Calculated properties

(100) TiRuAgAl surface [I-4m2, No. 119], film 3.7 angstroms in thickness by HSEsol (remark: doubtful) → vacuum work function 3.7 eV
Ti3Mo2, (0001)-cut slab, thickness ≈ 9 Å, indexed as {111} in the underlying cubic cell, V substituted for the outermost Ti by PBEsol → vacuum work function 4.2 eV
Zr3NbPd2, (110)-cut slab, approximately 10 Å thick, {110} in cubic notation by PBEsol → vacuum work function 3.9 eV
(100) Ti2Ge surface [P4/nmm, No. 129], film 11.0 angstroms in thickness by HSEsol → vacuum work function 3.9 eV
Co2AgCu [R3m], (11-20) surface, 7.8 Å film by TM → vacuum work function 4.3 eV
(100) ordered In0.6Ga0.4Te surface [I4/mmm, No. 139], film 8.6 angstroms in thickness by LDA → vacuum work function 4.8 eV
(110) Nb5Te4 surface [I4/m, No. 87], film 14.5 angstroms in thickness by SOGGA → vacuum work function 3.8 eV
(100) LaTi2Ga4 surface [I4/mmm, No. 139], film 10.3 angstroms in thickness by HISS → vacuum work function 4.4 eV
(100) TaRuRhGe surface [I-4m2, No. 119], film 6.0 angstroms in thickness by r2SCAN → vacuum work function 4.6 eV
Sc5Co2 [C2/c], (001) surface, 12.6 Å film by HSE06 → vacuum work function 3.3 eV
(110) MgPtIn surface [F-43m, No. 216], film 11.1 angstroms in thickness by r2SCAN+SOC → vacuum work function 4.1 eV
(11-20) NiCu4Al2 surface [R3m, No. 160], film 5.3 angstroms in thickness by r2SCAN+rVV10 → vacuum work function 4.3 eV
Ca3Zn2Si4 [C2/m], (010) surface, 6.1 Å film by r2SCAN+rVV10 (remark: doubtful: the cell's symmetry or starting geometry may have kept it from a lower structure) → vacuum work function 3.8 eV
(110) Sc5IrZn4 surface [P4/mmm, No. 123], film 9.3 angstroms in thickness by HSE06 → vacuum work function 3.8 eV
ZrNiGe [Pnma], (010) surface, 7.7 Å film by HSE06 → vacuum work function 4.3 eV
Zr4PtZn [C2/m], (100) surface, 16.3 Å film by PBEsol → vacuum work function 4.2 eV
(11-20) LaAuAs surface [P3m1, No. 156], film 11.0 angstroms in thickness by HSE06 → vacuum work function 4.1 eV
VW, (100) film, about 8 Å thick by PBEsol → vacuum work function 3.9 eV
Ba5AuAg4 [P4/mmm], (110) surface, 8.5 Å film by r2SCAN → vacuum work function 2.4 eV
(100) VMo5 surface [Cmmm, No. 65], film 6.6 angstroms in thickness by PBEsol → vacuum work function 4.8 eV
HfZrTiS6, Cl substituting for S (next to 2 Hf and 1 Zr) in a sheet, Cl doping level: 5.56% by r2SCAN → vacuum work function 5.4 eV
(100) InAl8 surface [I4/mmm, No. 139], film 8.8 angstroms in thickness by PBEsol → vacuum work function 3.9 eV
(110) Sr4ZnIn surface [P4/mmm, No. 123], film 5.6 angstroms in thickness by PBEsol → vacuum work function 2.7 eV
(010) ordered In0.5Al0.5Sb surface [Cm, No. 8], film 11.2 angstroms in thickness by PBEsol → vacuum work function 4.4 eV